First-principles data

Calculations on a surface Zr atom (bonded to 6 O, and to F of the adsorbate; 1.6 Å below the adsorbate-free surface's top heavy atom) beside intact adsorbed CHF3 on hydroxylated m-ZrO2(-111) slab with 4.5 bridge-bonded OH per nm² of surface (adsorbed at an areal density of 0.75/nm²) with HSE06 ΔSCF on r2SCAN+rVV10 geometries (remark: its lab check passed, but had no case like this; its calibration, in a metal, may not carry over; less sure for a transition metal in a compound) yield a BE(Zr 3d5/2) relative to E_vac of the surface prior to adsorption (single-line experimental calibration) of 185.94 eV.